Computed values

PBEsol run on MgScCu2Ag2 (space group Imm2) finished: bulk modulus = 104 GPa
r2SCAN+D3(BJ)-ATM run on LiAg3TiSe2S2 (space group Cmm2) finished: volume = 24 Å³/atom